Simulation summary

| Compound | Symmetry | Functional | Result |
|---|---|---|---|
| Ta3V3B4 | Amm2 | r²SCAN | interband part of Im ε(ω) at a photon energy of 0.5 eV 46; interband part of Im ε(ω) at a photon energy of 0.75 eV 42; interband part of Im ε(ω) at a photon energy of 1 eV 41; interband part of Im ε(ω) at a photon energy of 1.25 eV 30; interband part of Im ε(ω) at a photon energy of 1.5 eV 27; interband part of Im ε(ω) at a photon energy of 2 eV 22 |
| Y8GeSe3S3 | R-3m, #166 | r²SCAN | interband part of Im ε(ω) at a photon energy of 0.5 eV 67; interband part of Im ε(ω) at a photon energy of 0.75 eV 27; interband part of Im ε(ω) at a photon energy of 1 eV 19; interband part of Im ε(ω) at a photon energy of 1.25 eV 13; interband part of Im ε(ω) at a photon energy of 1.5 eV 12; interband part of Im ε(ω) at a photon energy of 2 eV 6.1 |
| ZnIn6Sn2 | C2/m | r²SCAN | interband part of Im ε(ω) at a photon energy of 0.5 eV 246; interband part of Im ε(ω) at a photon energy of 0.75 eV 152; interband part of Im ε(ω) at a photon energy of 1 eV 81; interband part of Im ε(ω) at a photon energy of 1.25 eV 52; interband part of Im ε(ω) at a photon energy of 1.5 eV 38; interband part of Im ε(ω) at a photon energy of 2 eV 17 |
| Ca3Pt3In | Cmcm | r²SCAN | interband part of Im ε(ω) at a photon energy of 0.5 eV 63; interband part of Im ε(ω) at a photon energy of 0.75 eV 41; interband part of Im ε(ω) at a photon energy of 1 eV 35; interband part of Im ε(ω) at a photon energy of 1.25 eV 23; interband part of Im ε(ω) at a photon energy of 1.5 eV 14; interband part of Im ε(ω) at a photon energy of 2 eV 10 |
| TcTaSi | P-62m, #189 | r²SCAN | interband part of Im ε(ω) at a photon energy of 3 eV 29; interband part of Im ε(ω) at a photon energy of 5 eV 11 |
| Co4TiZr | F-43m, #216 | r²SCAN | interband part of Im ε(ω) at a photon energy of 3 eV 21; interband part of Im ε(ω) at a photon energy of 5 eV 7.8 |
| SnSc2P | R-3m, #166 | r²SCAN | interband part of Im ε(ω) at a photon energy of 3 eV 14; interband part of Im ε(ω) at a photon energy of 5 eV 6.9 |
| AuCuZrMg | F-43m, #216 | r²SCAN | interband part of Im ε(ω) at a photon energy of 3 eV 8.6; interband part of Im ε(ω) at a photon energy of 5 eV 9.3 |
| PdZr3O | Cmcm, #63 | r²SCAN | interband part of Im ε(ω) at a photon energy of 0.5 eV 50; interband part of Im ε(ω) at a photon energy of 0.75 eV 30; interband part of Im ε(ω) at a photon energy of 1 eV 31; interband part of Im ε(ω) at a photon energy of 1.25 eV 31; interband part of Im ε(ω) at a photon energy of 1.5 eV 29; interband part of Im ε(ω) at a photon energy of 2 eV 25 |
| Ga6ZrHf | P4/mmm, #123 | r²SCAN | interband part of Im ε(ω) at a photon energy of 0.5 eV 62; interband part of Im ε(ω) at a photon energy of 0.75 eV 48; interband part of Im ε(ω) at a photon energy of 1 eV 38; interband part of Im ε(ω) at a photon energy of 1.25 eV 29; interband part of Im ε(ω) at a photon energy of 1.5 eV 20; interband part of Im ε(ω) at a photon energy of 2 eV 16 |
| Hg2Na3 | P42/mnm, #136 | r²SCAN | interband part of Im ε(ω) at a photon energy of 0.5 eV 93; interband part of Im ε(ω) at a photon energy of 0.75 eV 42; interband part of Im ε(ω) at a photon energy of 1 eV 20; interband part of Im ε(ω) at a photon energy of 1.25 eV 12; interband part of Im ε(ω) at a photon energy of 1.5 eV 6.6; interband part of Im ε(ω) at a photon energy of 2 eV 3.2 |
| AlAg5 | P2/m, #10 | r²SCAN | interband part of Im ε(ω) at a photon energy of 3 eV 5.0; interband part of Im ε(ω) at a photon energy of 5 eV 3.6 |
| AlPt4Pd4 | I4/mmm, #139 | r²SCAN | interband part of Im ε(ω) at a photon energy of 0.5 eV 106; interband part of Im ε(ω) at a photon energy of 0.75 eV 61; interband part of Im ε(ω) at a photon energy of 1 eV 43; interband part of Im ε(ω) at a photon energy of 1.25 eV 31; interband part of Im ε(ω) at a photon energy of 1.5 eV 27; interband part of Im ε(ω) at a photon energy of 2 eV 20 |
| CuPd2Mn | P4/mmm, #123 | r²SCAN | interband part of Im ε(ω) at a photon energy of 0.5 eV 5.6; interband part of Im ε(ω) at a photon energy of 0.75 eV 6.0; interband part of Im ε(ω) at a photon energy of 1 eV 10; interband part of Im ε(ω) at a photon energy of 1.25 eV 16; interband part of Im ε(ω) at a photon energy of 1.5 eV 24; interband part of Im ε(ω) at a photon energy of 2 eV 29 |
| GaAuSb | P-1, #2 | r²SCAN | interband part of Im ε(ω) at a photon energy of 0.5 eV 66; interband part of Im ε(ω) at a photon energy of 0.75 eV 60; interband part of Im ε(ω) at a photon energy of 1 eV 61; interband part of Im ε(ω) at a photon energy of 1.25 eV 56; interband part of Im ε(ω) at a photon energy of 1.5 eV 44; interband part of Im ε(ω) at a photon energy of 2 eV 28 |
| Al8Au4BaSi | P4mm, #99 | r²SCAN | interband part of Im ε(ω) at a photon energy of 0.5 eV 79; interband part of Im ε(ω) at a photon energy of 0.75 eV 63; interband part of Im ε(ω) at a photon energy of 1 eV 35; interband part of Im ε(ω) at a photon energy of 1.25 eV 20; interband part of Im ε(ω) at a photon energy of 1.5 eV 13; interband part of Im ε(ω) at a photon energy of 2 eV 9.0 |
| Zn3Mg2 | Fdd2, #43 | r²SCAN | interband part of Im ε(ω) at a photon energy of 0.5 eV 163; interband part of Im ε(ω) at a photon energy of 0.75 eV 124; interband part of Im ε(ω) at a photon energy of 1 eV 89; interband part of Im ε(ω) at a photon energy of 1.25 eV 54; interband part of Im ε(ω) at a photon energy of 1.5 eV 37; interband part of Im ε(ω) at a photon energy of 2 eV 16 |
| ZnCuMgY | F-43m, #216 | r²SCAN | interband part of Im ε(ω) at a photon energy of 3 eV 18; interband part of Im ε(ω) at a photon energy of 5 eV 6.5 |
| Sn3PdLa | Cmmm, #65 | r²SCAN | interband part of Im ε(ω) at a photon energy of 0.5 eV 31; interband part of Im ε(ω) at a photon energy of 0.75 eV 28; interband part of Im ε(ω) at a photon energy of 1 eV 31; interband part of Im ε(ω) at a photon energy of 1.25 eV 29; interband part of Im ε(ω) at a photon energy of 1.5 eV 26; interband part of Im ε(ω) at a photon energy of 2 eV 20 |
| SnGa3Au4La2 | P-4m2, #115 | r²SCAN | interband part of Im ε(ω) at a photon energy of 0.5 eV 51; interband part of Im ε(ω) at a photon energy of 0.75 eV 30; interband part of Im ε(ω) at a photon energy of 1 eV 23; interband part of Im ε(ω) at a photon energy of 1.25 eV 20; interband part of Im ε(ω) at a photon energy of 1.5 eV 19; interband part of Im ε(ω) at a photon energy of 2 eV 17 |
| GaRu5Ta4 | P4/mmm, #123 | r²SCAN | interband part of Im ε(ω) at a photon energy of 0.5 eV 71; interband part of Im ε(ω) at a photon energy of 0.75 eV 57; interband part of Im ε(ω) at a photon energy of 1 eV 27; interband part of Im ε(ω) at a photon energy of 1.25 eV 22; interband part of Im ε(ω) at a photon energy of 1.5 eV 21; interband part of Im ε(ω) at a photon energy of 2 eV 22 |
| Ga2ZnY | Cmcm, #63 | r²SCAN | interband part of Im ε(ω) at a photon energy of 3 eV 20; interband part of Im ε(ω) at a photon energy of 5 eV 7.8 |
| RhSe | R3m, #160 | r²SCAN | interband part of Im ε(ω) at a photon energy of 3 eV 12; interband part of Im ε(ω) at a photon energy of 5 eV 6.8 |
| neptunium diarsenide (NpAs2) | P4/nmm, #129 | r²SCAN | interband part of Im ε(ω) at a photon energy of 3 eV 13; interband part of Im ε(ω) at a photon energy of 5 eV 9.4 |